DFT results

Al₂O₃–Lu₂O₃–HfO₂–SiO₂ glass (40.9 mol% Al₂O₃, 16.5 mol% Lu₂O₃, 28.3 mol% HfO₂, 14.2 mol% SiO₂); r²SCAN+rVV10 (remark: a learned potential made the glass); harmonic cV at 500 K: 0.506 kJ/(kg K); harmonic cV at 600 K: 0.528 kJ/(kg K)
C₄₈H₁₄N₂₂Si₁₆ glass (ρ = 2.307 g/cm³); r²SCAN+rVV10 (remark: a learned potential made the glass); harmonic cV at 500 K: 1.19 kJ/(kg K); harmonic cV at 600 K: 1.32 kJ/(kg K)
Si₀.₈B₀.₂O₀.₃₉N₁.₀₁ glass; r²SCAN+rVV10 (remark: a learned potential made the glass); harmonic cV at 100 K: 0.180 kJ/(kg K); harmonic cV at 150 K: 0.333 kJ/(kg K); harmonic cV at 200 K: 0.476 kJ/(kg K); harmonic cV at 250 K: 0.604 kJ/(kg K); harmonic cV at 300 K: 0.714 kJ/(kg K); harmonic cV at 400 K: 0.885 kJ/(kg K)
Ag₁₀As₁₇S₇₃ glass (at.%); r²SCAN+rVV10 (remark: a learned potential made the glass); harmonic cV at 500 K: 0.510 kJ/(kg K); harmonic cV at 600 K: 0.516 kJ/(kg K)
Fe₈₇Zr₁₃ glass (at.%); r2SCAN (remark: a learned potential made the glass); harmonic cV at 500 K: 0.402 kJ/(kg K); harmonic cV at 600 K: 0.405 kJ/(kg K)
Si₀.₇₉B₀.₂₁O₁.₃₈N₀.₃₄ glass; r²SCAN+rVV10 (remark: a learned potential made the glass; the cells have voids); harmonic cV at 500 K: 1.01 kJ/(kg K); harmonic cV at 600 K: 1.08 kJ/(kg K)
ZnO-In₂O₃-SnO₂ glass (molar ratio 67.5:22.7:9.8); r²SCAN+rVV10 (remark: a learned potential made the glass); harmonic cV at 500 K: 0.478 kJ/(kg K); harmonic cV at 600 K: 0.491 kJ/(kg K)
SiO₂–Al₂O₃–GeO₂–B₂O₃ glass (49.4 mol% SiO₂, 15.4 mol% Al₂O₃, 27.2 mol% GeO₂, 8 mol% B₂O₃); r²SCAN+rVV10 (remark: a learned potential made the glass; the cells have voids); harmonic cV at 100 K: 0.256 kJ/(kg K); harmonic cV at 150 K: 0.392 kJ/(kg K); harmonic cV at 200 K: 0.505 kJ/(kg K); harmonic cV at 250 K: 0.599 kJ/(kg K); harmonic cV at 300 K: 0.677 kJ/(kg K); harmonic cV at 400 K: 0.794 kJ/(kg K)